DFT (r2SCAN) run on Zr in hcp Ru at the symmetric tilt grain boundary with boundary plane (10-12) and rotation axis [1-210], A = 0.69 nm² per solute (remark: not checked against measurements) finished: E(solute at its most stable site on either fracture surface) − E(solute on a substitutional site in bulk Ru) = -1.60 eV